## Au3Cu5 (Cmmm), neutral Cu vacancy (site 1 of 3), 32-atom cell
DFT-PBEsol results
density of states N(E) averaged over approximately EF ± 0.4 eV: 0.286 states/eV per atom

## nickel silicide (Ni5Si) (Cmmm), neutral missing Ni atom (site 2 of 3), cell size N_atoms = 36
DFT-HSE06 results
density of states N(E) averaged over approximately EF ± 0.4 eV: 0.251 states/eV per atom
spin polarization near the Fermi level: 3.38 %
largest local magnetic moment (spin contribution): 0.797 Bohr magnetons

## niobium nitride (Nb4N5) (I4/m), Na atom occupying a Nb lattice site, 25% Na substitution
DFT-r2SCAN results
density of states N(E) averaged over approximately EF ± 0.4 eV: 0.162 states/eV per atom

## titanium nickel silicide (TiNiSi4) (C2/m), neutral missing Si atom (next to 4 Ni and 6 Si), cell size N_atoms = 36
SG4 results
density of states N(E) averaged over approximately EF ± 0.4 eV: 0.360 states/eV per atom

## copper iron cobalt selenide (CuFeCo4Se8) (I-4m2), neutral missing Se atom (next to 3 Co and 1 Fe), cell size N_atoms = 28
DFT-PBEsol results
remark: not the ground state
density of states N(E) averaged over approximately EF ± 0.4 eV: 0.632 states/eV per atom
spin polarization near the Fermi level: -19.23 %
total magnetic moment per cell: 5.88 Bohr magnetons
largest local magnetic moment (spin contribution): 2.804 Bohr magnetons

## lanthanum rhodium silver germanide (La3Rh2Ag2Ge4) (Immm), Pd atom occupying an Ag lattice site, 1-in-6 replacement
DFT-r2SCAN results
density of states N(E) averaged over approximately EF ± 0.4 eV: 0.588 states/eV per atom

## Ti-Cu-Zn compound TiCu3Zn4 (P4/mmm)
DFT-r2SCAN results
density of states N(E) averaged over approximately EF ± 0.4 eV: 0.469 states/eV per atom

## Ti2NbAl9 (I4/mmm), Sc substituting for Ti, 1 in 8
r²SCAN+SOC results
density of states N(E) averaged over approximately EF ± 0.4 eV: 0.349 states/eV per atom

## LaRu2Sb2 (Cmme)
r²SCAN-L results
density of states N(E) averaged over approximately EF ± 0.4 eV: 0.647 states/eV per atom

## Ni-Ag-Sn compound Ni12AgSn3 (P4/mmm), Co atom occupying a Ni lattice site (site 1 of 5), 8.33% Co substitution
optB88-vdW results
density of states N(E) averaged over approximately EF ± 0.4 eV: 1.063 states/eV per atom
spin polarization near the Fermi level: -27.44 %
total magnetic moment per cell: 3.253 Bohr magnetons
largest local magnetic moment (spin contribution): 1.680 Bohr magnetons

## Al2Cu2PdIrTi2 (P-4m2)
DFT-PBEsol results
density of states N(E) averaged over approximately EF ± 0.4 eV: 0.549 states/eV per atom

## Po3Se (Im-3m)
PBEsol+SOC results
density of states N(E) averaged over approximately EF ± 0.4 eV: 0.608 states/eV per atom

## calcium magnesium platinum germanide (Ca2MgPt4Ge3) (C222)
HISS results
density of states N(E) averaged over approximately EF ± 0.4 eV: 0.370 states/eV per atom

## Nb-V-W compound NbVW2 (F-43m), Fe atom occupying a W lattice site (next to 4 V and 4 W), 12.5% Fe substitution
DFT-HSE06 results
density of states N(E) averaged over approximately EF ± 0.4 eV: 0.547 states/eV per atom

## titanium palladium antimonide (Ti6PdSb) (Pm-3), Mg atom occupying a Ti lattice site, 8.33% Mg substitution
DFT-PBEsol results
density of states N(E) averaged over approximately EF ± 0.4 eV: 1.152 states/eV per atom

## zirconium molybdenum nitride (ZrMo2N3) (P6_3/mcm)
DFT (LDA) results
density of states N(E) averaged over approximately EF ± 0.4 eV: 0.461 states/eV per atom